DFT results

NiAl in Pm$\bar{3}$m, solute Cr atoms, chemical potentials bounded by the elemental phases or spontaneous vacancy formation, competing compounds not considered
functional: optB86b-vdW on r2SCAN geometries
remark: the same calculation in r2SCAN missed its lab check; this route is in doubt
equilibrium activation energy for diffusion by the Ni vacancy mechanism, relative to its most stable site (Ni-rich limit): 4.86 eV
Al-rich equilibrium activation enthalpy of diffusion via V_Ni, with its most stable site as the zero of energy: 2.48 eV

Ni$_3$Si in Pm$\bar{3}$m, solute Cd atoms, chemical potentials bounded by the elemental phases or spontaneous vacancy formation, competing compounds not considered
functional: PBEsol on r2SCAN geometries
remark: the same calculation in r2SCAN missed its lab check; this route is in doubt
equilibrium activation energy for diffusion by the Ni vacancy mechanism, relative to its most stable site (Ni-rich limit): 3.74 eV
Si-rich equilibrium activation enthalpy of diffusion via V_Ni, with its most stable site as the zero of energy: 1.81 eV

Ni$_2$Si in Pnma, solute Ga atoms, chemical potentials bounded by the elemental phases or spontaneous vacancy formation, competing compounds not considered
functional: r2SCAN meta-GGA
remark: this method missed its lab check
equilibrium activation energy for diffusion by the Ni vacancy mechanism, relative to its most stable site (Ni-rich limit): 4.88 eV
Si-rich equilibrium activation enthalpy of diffusion via V_Ni, with its most stable site as the zero of energy: 1.72 eV